First-principles data

[LAK on r2SCAN geometries] In-Ga-Zn oxide (amorphous, 1:3:2 metal atomic ratio), O atom (bonded to 1 In and 2 Ga at 1.85 to 2.32 Å), defect-free, melt-quenched sample 6 (remark: such values missed their lab check; a learned potential made the glass): ¹⁷O quadrupole coupling C_Q (eQV_zz/h) = 5.45 MHz
[r2SCAN+rVV10 on rescaled r2SCAN geometries] tantalum hemicarbide in P-3m1, #164, B bound to the C vacancy (remark: not checked against measurements): log10 of the vacancy concentration per host atom required to trap 50% of the B at 100 °C = -44.8, log10 of the vacancy concentration per host atom required to trap 50% of the B at 400 °C = -24.8, log10 of the vacancy concentration per host atom required to trap 50% of the B at 800 °C = -15.6
[r2SCAN+rVV10] antipolar orthorhombic Pbca HfO2 with a scandium cation fraction of 6.25% and a compensating oxygen-vacancy concentration of 1.56% of O sites, εxx = εyy = +1% referred to the polar phase's (111) plane, this phase's own lowest-energy orientation, one SQS realization, Hf30Sc2O63: CN_eff(Sc) = 6.3, average first-shell bond length of Sc = 2.151 Å, CN_eff(Hf) = 6.8, average first-shell bond length of Hf = 2.139 Å, CN_eff(O) = 3.4, average first-shell bond length of O = 2.139 Å
[RPBE//r2SCAN+rVV10] H-passivated Ge(111), reaction Ga(CH3)3(g) + H* → Ga(CH3)2* + CH4(g) (exchange with a surface group; the two bonds swap partners) at a surface Ge atom, 1.25 nm² supercell (remark: not checked against measurements): E_ads before reaction (negative = bound) = 0.19 eV, reaction energy with both reactants and products at infinite separation = -0.79 eV, reaction energy ΔE, separated reactants → adsorbed products (before desorption) = -0.60 eV, desorption energy of the volatile product = -0.20 eV
[r2SCAN on HSE06 geometries] monoclinic gallium oxide, Sn_Ga–O_i pair, charge 0, spin 1/2, on the Ga site with 6 O at a mean 2.00 Å, about C1 symmetry, nucleus: O with 2 Ga at 1.86 to 1.91 Å, 1 Sn at 2.05 Å and 1 O at 2.11 Å, 2.11 Å from the atom with the most spin (remark: this charge is never the stable one): ¹⁷O CQ = 1.98 MHz, local spin population from Voronoi analysis = 0.218 electrons
[r2SCAN molecular dynamics] bare (100) face of Si with tilted dimers in p(2×2) periodicity, one impact of a neutral 50 eV Kr atom, projectile launched perpendicular to the surface, aimed to miss top-layer silicon by 1.79 Å and silicon 1.4 Å deep by 0.84 Å, 0 K substrate, depths taken from the highest host atom, negative above it (remark: one trajectory, not a mean): kinetic energy of the target slab 38.1 fs into the simulation = 6.65 eV, kinetic energy of the target slab 39.6 fs into the simulation = 8.47 eV, kinetic energy of the target slab 116.7 fs into the simulation = 16.30 eV, kinetic energy of the target slab 314.7 fs into the simulation = 11.72 eV, kinetic energy of the target slab 524.7 fs into the simulation = 8.34 eV, kinetic energy of the target slab 704.7 fs into the simulation = 9.61 eV
[RPBE on rescaled r2SCAN geometries] purple plague in Fm-3m, #225, unsupported 0.85-nm-thick nanosheet with (110) faces, made, number of atomic layers N = 4 (remark: not checked against measurements): formation energy per atom relative to the parent bulk crystal at 0 K = 0.286 eV per atom, surface excess energy based on nominal area at 0 K = 1.05 J m-2
[ωB97M-V/SMD//B3LYP-D4] the first transition state in the aqueous cleavage of the Si-C bond of SiF3-CH2CH2SiH3 (a cluster model of SiC or SiCO) by F⁻, 3 further explicit waters, etchant at 1 mol/L, associative path; at this point: Si-F forms and Si-O forms: Wiberg bond index (WBI) for the Si-C bond to the departing group = 0.76, IAO atomic charge at the Si centre = 1.93 e, IAO atomic charge on the departing C atom = -0.74 e
[r2SCAN+rVV10] a 3-atom Pd cluster on monolayer 1T-SnS2, lowest heaped or upright form: closest Pd···Pd contact within the cluster = 2.54 Å, shortest distance to a surface S atom = 2.21 Å, total Bader charge of the cluster = 0.18 e, net Hirshfeld spin moment of the cluster = 1.9 μ_B, energy to detach the cluster from the support with its shape held frozen (positive if bound) = 2.78 eV
[harmonic transition-state theory on optB88-vdW//rev-vdW-DF2] Al(CH3)2Cl* dissociation to Al(CH3)2* + Cl* on the Al/Co termination of CoAl(110), Cl-precovered at 6.6 nm⁻², supercell area of 0.91 nm² (remark: the same calculation in rev-vdW-DF2 missed its lab check on clean surfaces' barriers; an adsorbed state may be short-lived; the program warned about an electronic state; the layer rearranges into a higher form than its reference, and a lower one may exist; no saddle, and the path may rise further; may be too fast, as any rise to the separated fragments isn't counted): lg(k_fwd/s⁻¹) at 200 °C = 8.1, lg(k_fwd/s⁻¹) at 300 °C = 8.9, lg(k_fwd/s⁻¹) at 400 °C = 9.4
[DFT (r2SCAN)] In-Ga-Zn oxide (amorphous, 3:1:1 metal atomic ratio), O atom (bonded to 1 In and 2 Ga; 2.78 Å from the defect) at interstitial H (charge +1; as a hydroxyl; nearest metals In at 2.6 Å, Ga at 2.7 Å, In at 2.7 Å, In at 2.9 Å and In at 3.0 Å) (remark: not checked against measurements; a learned potential made the glass; without the cell's charged background, about 0.2 eV higher per unit of positive charge; with the core hole its sign may differ): ΔEB(O 1s, initial state) with respect to the pristine-film O average = 0.99 eV, change in the atom's initial-state O 1s binding energy on introducing the defect = 0.22 eV
[RPBE on r2SCAN geometries] zirconium nitride in Fm-3m, #225, La solute, rich limits from the elemental reference phases or the onset of spontaneous vacancy formation, neglecting secondary compound phases (remark: the same calculation in r2SCAN missed its lab check): Zr-rich equilibrium activation enthalpy of diffusion via V_Zr, with its most stable site as the zero of energy = 5.83 eV, equilibrium activation energy Q for diffusion via Zr vacancies in the N-rich limit, measured from its lowest-energy site = 3.86 eV
[RPBE//rev-vdW-DF2] the reaction SiH3CH3* → CH3* + SiH3* on Si-terminated NiSi2(111) precovered with 9.5 Cl per nm², 1.15 nm² cell (remark: not checked against measurements; the surface itself rearranges; the layer rearranges into a higher form than its reference, and a lower one may exist): reaction energy relative to isolated adsorbed species, without coadsorbate interactions = 2.57 eV
[RPBE//rev-vdW-DF2] reaction CH2OH* → CHOH* + H* on Al-terminated D023-ZrAl3(110) (remark: not checked against measurements): reaction energy relative to isolated adsorbed species, without coadsorbate interactions = 0.76 eV
[DFT (r2SCAN)] dinickel silicide in Pnma, #62, vacancy-mediated La diffusion, substitutional on the Ni site, paired with a Ni vacancy, b < a < c setting, chemical potentials limited by the elemental phases or spontaneous vacancy formation, competing compounds neglected (remark: this method missed its lab check; the whole cell distorts, so it may depend on the cell's size; diffusion in real samples may be far faster): Ea for diffusion, equilibrium cv, Ni-rich = 1.74 eV, Ea for diffusion, equilibrium cv, Si-rich = 0.95 eV
[LAK on r2SCAN geometries] amorphous indium gallium oxide with an atomic In:Ga ratio of 1:5, Ga atom (bonded to 5 O; 3.23 Å from the defect) at an O vacancy holding one H (charge -1; as H on metal; the missing O was bonded to 1 In and 2 Ga; nearest metals Ga at 1.3 Å, Ga at 1.8 Å, In at 2.4 Å, Ga at 3.1 Å and Ga at 3.6 Å) (remark: such values missed their lab check; a learned potential made the glass; the structure isn't a minimum in HSE06; it may ionize in a larger cell; metals trap two of the electrons, and in HSE06 such forms are almost never as stable as charge +1): ⁷¹Ga quadrupolar coupling constant C_Q = -12.5 MHz